Calculated properties

HSE06@PBE predicts that a sheet of BiSbTe3 (-0.75% uniaxial strain in its plane, at right angles to a shortest lattice vector) has a calculated band gap of 1.20 eV.

LDA predicts that monoclinic SnGe₃Si₂P₈ (Pm) has a calculated band gap of 0.00 eV.

LDA predicts that trigonal HfSSe (P3m1) (uniaxial strain ε = -3% along [0001]) has a calculated band gap of 0.20 eV.

PBE0 gives Ti3ZrO8 (P-4m2) a calculated band gap of 4.67 eV.

LDA gives trigonal InGaS₂ (P3̄m1) a calculated band gap of 0.71 eV.

HSE06 gives trigonal ZrSnTe₄ (P3̄m1) a calculated band gap of 0.00 eV.

HSE06@PBE gives orthorhombic GaAlAsSb (Pmm2) (uniaxial strain ε = -0.75% along [100]) a calculated band gap of 0.73 eV.

r2SCAN gives orthorhombic MoZr₂TiSi₈ (Amm2) (+3.6% shear, axes [100] and [001]) a calculated band gap of 0.00 eV.